Calculated properties

ScGeAsO₆ (P312) (temperature: 300) was studied in DFT (r2SCAN), where its κL along the highest-κ direction at 300 K (r2SCAN, BTE) equals 19.15 W/mK, its mean κ_lat at 300 K with no phonon–isotope scattering (r2SCAN phonon BTE) equals 17.23 W/mK, its 4-phonon to total scattering rate ratio for heat-carrying modes (phonon BTE, r2SCAN, 300 K) equals 2.7 %, its mean free path above which phonons carry half of the heat at 300 K (Boltzmann transport, r²SCAN) equals 50.7 nm, its κL along a at 300 K (BTE, r2SCAN) equals 19.15 W/mK and its component of the lattice thermal conductivity tensor along b at 300 K (DFT-r2SCAN, BTE) equals 19.15 W/mK.
Within DFT (r2SCAN), beryllium orthosilicate (I-42d) (temperature: 300) is found to have a κL along the highest-κ direction at 300 K (r2SCAN, BTE) of 85.64 W/mK, a mean κ_lat at 300 K with no phonon–isotope scattering (r2SCAN phonon BTE) of 86.28 W/mK, a 4-phonon to total scattering rate ratio for heat-carrying modes (phonon BTE, r2SCAN, 300 K) of 1.9 %, a mean free path above which phonons carry half of the heat at 300 K (Boltzmann transport, r²SCAN) of 124.9 nm, a κL along a at 300 K (BTE, r2SCAN) of 85.64 W/mK and a component of the lattice thermal conductivity tensor along b at 300 K (DFT-r2SCAN, BTE) of 85.64 W/mK.
Within r²SCAN+rVV10, NaAlAs₄ (Pnma) (temperature: 300) is found to have a κL along the highest-κ direction at 300 K (r2SCAN, BTE) of 3.86 W/mK, a mean κ_lat at 300 K with no phonon–isotope scattering (r2SCAN phonon BTE) of 1.84 W/mK, a 4-phonon to total scattering rate ratio for heat-carrying modes (phonon BTE, r2SCAN, 300 K) of 18.5 %, a mean free path above which phonons carry half of the heat at 300 K (Boltzmann transport, r²SCAN) of 9.7 nm, a κL along a at 300 K (BTE, r2SCAN) of 0.78 W/mK and a component of the lattice thermal conductivity tensor along b at 300 K (DFT-r2SCAN, BTE) of 3.86 W/mK.
Fe₃Al₂Si₃ (P-1) was studied in DFT (r2SCAN), where its κL along the highest-κ direction at 300 K (r2SCAN, BTE) equals 12.43 W/mK.
cinnabar (mercury(II) sulfide) (temperature: 300) was studied in r²SCAN+rVV10, where its κL along the highest-κ direction at 300 K (r2SCAN, BTE) equals 1.50 W/mK, its mean κ_lat at 300 K with no phonon–isotope scattering (r2SCAN phonon BTE) equals 1.15 W/mK, its 4-phonon to total scattering rate ratio for heat-carrying modes (phonon BTE, r2SCAN, 300 K) equals 22.2 %, its mean free path above which phonons carry half of the heat at 300 K (Boltzmann transport, r²SCAN) equals 15.0 nm, its κL along a at 300 K (BTE, r2SCAN) equals 0.97 W/mK and its component of the lattice thermal conductivity tensor along b at 300 K (DFT-r2SCAN, BTE) equals 0.97 W/mK.
NdZnPO (R-3m) was studied in DFT (r2SCAN), where its κL along the highest-κ direction at 300 K (r2SCAN, BTE) equals 11.20 W/mK.
Within DFT (r2SCAN), PtSnO₄ (Pmn2₁) is found to have a κL along the highest-κ direction at 300 K (r2SCAN, BTE) of 51.68 W/mK.
tricalcium dinitride (Pbca) (temperature: 300) was studied in DFT (r2SCAN), where its κL along the highest-κ direction at 300 K (r2SCAN, BTE) equals 4.90 W/mK, its mean κ_lat at 300 K with no phonon–isotope scattering (r2SCAN phonon BTE) equals 4.52 W/mK, its 4-phonon to total scattering rate ratio for heat-carrying modes (phonon BTE, r2SCAN, 300 K) equals 3.0 %, its mean free path above which phonons carry half of the heat at 300 K (Boltzmann transport, r²SCAN) equals 35.2 nm, its κL along a at 300 K (BTE, r2SCAN) equals 4.90 W/mK and its component of the lattice thermal conductivity tensor along b at 300 K (DFT-r2SCAN, BTE) equals 4.34 W/mK.
Within DFT (r2SCAN), Ce₂CdN₂Se₂ (P4₂/nmc) is found to have a κL along the highest-κ direction at 300 K (r2SCAN, BTE) of 7.10 W/mK.
Cs₂ZrBi₂ (Ibam) (temperature: 300) was studied in DFT (r2SCAN), where its κL along the highest-κ direction at 300 K (r2SCAN, BTE) equals 1.06 W/mK, its mean κ_lat at 300 K with no phonon–isotope scattering (r2SCAN phonon BTE) equals 0.54 W/mK, its 4-phonon to total scattering rate ratio for heat-carrying modes (phonon BTE, r2SCAN, 300 K) equals 21.8 %, its mean free path above which phonons carry half of the heat at 300 K (Boltzmann transport, r²SCAN) equals 9.3 nm, its κL along a at 300 K (BTE, r2SCAN) equals 0.30 W/mK and its component of the lattice thermal conductivity tensor along b at 300 K (DFT-r2SCAN, BTE) equals 0.23 W/mK.
Within r²SCAN+rVV10, W4Mo3Te6S8 (R3) is found to have a κL along the highest-κ direction at 300 K (r2SCAN, BTE) of 23.57 W/mK.
MgPtO₃ (R-3) (temperature: 300) was studied in DFT (r2SCAN), where its κL along the highest-κ direction at 300 K (r2SCAN, BTE) equals 24.90 W/mK, its mean κ_lat at 300 K with no phonon–isotope scattering (r2SCAN phonon BTE) equals 21.41 W/mK, its 4-phonon to total scattering rate ratio for heat-carrying modes (phonon BTE, r2SCAN, 300 K) equals 4.0 %, its mean free path above which phonons carry half of the heat at 300 K (Boltzmann transport, r²SCAN) equals 74.5 nm, its κL along a at 300 K (BTE, r2SCAN) equals 24.90 W/mK and its component of the lattice thermal conductivity tensor along b at 300 K (DFT-r2SCAN, BTE) equals 24.90 W/mK.
LuGaO₃ (P6₃cm) was studied in DFT (r2SCAN), where its κL along the highest-κ direction at 300 K (r2SCAN, BTE) equals 17.30 W/mK.
RbTlAl₂O₄ (Pmn2₁) was studied in DFT (r2SCAN), where its κL along the highest-κ direction at 300 K (r2SCAN, BTE) equals 2.68 W/mK.
Within DFT (r2SCAN), Sr₃La₄O₉ (Cc) is found to have a κL along the highest-κ direction at 300 K (r2SCAN, BTE) of 2.45 W/mK.
GaSiCN (P3m1) (temperature: 300) was studied in DFT (r2SCAN), where its κL along the highest-κ direction at 300 K (r2SCAN, BTE) equals 212.83 W/mK, its mean κ_lat at 300 K with no phonon–isotope scattering (r2SCAN phonon BTE) equals 216.59 W/mK, its 4-phonon to total scattering rate ratio for heat-carrying modes (phonon BTE, r2SCAN, 300 K) equals 2.0 %, its mean free path above which phonons carry half of the heat at 300 K (Boltzmann transport, r²SCAN) equals 830.5 nm, its κL along a at 300 K (BTE, r2SCAN) equals 212.83 W/mK and its component of the lattice thermal conductivity tensor along b at 300 K (DFT-r2SCAN, BTE) equals 212.83 W/mK.
Na₃HTe (Pnma) was studied in DFT (r2SCAN), where its κL along the highest-κ direction at 300 K (r2SCAN, BTE) equals 1.04 W/mK.
AuGaO₂ (R-3m) (temperature: 300) was studied in DFT (r2SCAN), where its κL along the highest-κ direction at 300 K (r2SCAN, BTE) equals 27.69 W/mK, its mean κ_lat at 300 K with no phonon–isotope scattering (r2SCAN phonon BTE) equals 22.73 W/mK, its 4-phonon to total scattering rate ratio for heat-carrying modes (phonon BTE, r2SCAN, 300 K) equals 14.0 %, its mean free path above which phonons carry half of the heat at 300 K (Boltzmann transport, r²SCAN) equals 58.4 nm, its κL along a at 300 K (BTE, r2SCAN) equals 20.07 W/mK and its component of the lattice thermal conductivity tensor along b at 300 K (DFT-r2SCAN, BTE) equals 20.07 W/mK.
Si₁₆BC₁₄N (P-42m) was studied in DFT (r2SCAN), where its κL along the highest-κ direction at 300 K (r2SCAN, BTE) equals 295.55 W/mK.
delafossite AuAlO₂ (R-3m) (temperature: 300) was studied in DFT (r2SCAN), where its κL along the highest-κ direction at 300 K (r2SCAN, BTE) equals 40.60 W/mK, its mean κ_lat at 300 K with no phonon–isotope scattering (r2SCAN phonon BTE) equals 38.84 W/mK, its 4-phonon to total scattering rate ratio for heat-carrying modes (phonon BTE, r2SCAN, 300 K) equals 12.0 %, its mean free path above which phonons carry half of the heat at 300 K (Boltzmann transport, r²SCAN) equals 47.6 nm, its κL along a at 300 K (BTE, r2SCAN) equals 40.60 W/mK and its component of the lattice thermal conductivity tensor along b at 300 K (DFT-r2SCAN, BTE) equals 40.60 W/mK.
chalcopyrite magnesium silicon arsenide (temperature: 300) was studied in DFT (r2SCAN), where its κL along the highest-κ direction at 300 K (r2SCAN, BTE) equals 21.43 W/mK, its mean κ_lat at 300 K with no phonon–isotope scattering (r2SCAN phonon BTE) equals 21.43 W/mK, its 4-phonon to total scattering rate ratio for heat-carrying modes (phonon BTE, r2SCAN, 300 K) equals 10.1 %, its mean free path above which phonons carry half of the heat at 300 K (Boltzmann transport, r²SCAN) equals 229.4 nm, its κL along a at 300 K (BTE, r2SCAN) equals 21.06 W/mK and its component of the lattice thermal conductivity tensor along b at 300 K (DFT-r2SCAN, BTE) equals 21.06 W/mK.
K₅SnP₃ (P2₁/c) (temperature: 300) was studied in r²SCAN+rVV10, where its κL along the highest-κ direction at 300 K (r2SCAN, BTE) equals 0.74 W/mK, its mean κ_lat at 300 K with no phonon–isotope scattering (r2SCAN phonon BTE) equals 0.64 W/mK, its 4-phonon to total scattering rate ratio for heat-carrying modes (phonon BTE, r2SCAN, 300 K) equals 10.4 %, its mean free path above which phonons carry half of the heat at 300 K (Boltzmann transport, r²SCAN) equals 15.1 nm, its κL along a at 300 K (BTE, r2SCAN) equals 0.65 W/mK and its component of the lattice thermal conductivity tensor along b at 300 K (DFT-r2SCAN, BTE) equals 0.54 W/mK.
B1 scandium(III) nitride was studied in DFT (r2SCAN), where its κL along the highest-κ direction at 300 K (r2SCAN, BTE) equals 39.35 W/mK.
4H-gallium mononitride (P6₃mc) (temperature: 300) was studied in DFT (r2SCAN), where its κL along the highest-κ direction at 300 K (r2SCAN, BTE) equals 184.31 W/mK, its mean κ_lat at 300 K with no phonon–isotope scattering (r2SCAN phonon BTE) equals 244.52 W/mK, its 4-phonon to total scattering rate ratio for heat-carrying modes (phonon BTE, r2SCAN, 300 K) equals 5.0 %, its mean free path above which phonons carry half of the heat at 300 K (Boltzmann transport, r²SCAN) equals 285.8 nm, its κL along a at 300 K (BTE, r2SCAN) equals 184.31 W/mK and its component of the lattice thermal conductivity tensor along b at 300 K (DFT-r2SCAN, BTE) equals 184.31 W/mK. Experimentally, GaN (wurtzite, P63mc) has a thermal conductivity of 215 W/(m K) (in the basal plane, low defect density, natural isotopes).